Calculated properties

## 4H-SiC (space group P63mc), Al on Si's site next to interstitial C, 4H polytype, charge 0, spin 1/2, on the quasi-cubic site of Si, about Cs symmetry, nucleus: C with 4 Si at 1.86 to 1.90 Å, 3.02 Å from the atom with the most spin, mean of 2 alike
r²SCAN on HSE06 geometries results
remark: in a test radical the isotropic part was over 25% off the all-electron value
isotropic ¹³C hyperfine coupling a: 11.1 MHz
axial ¹³C hyperfine coupling b (A∥ = a + 2b): 2.02 MHz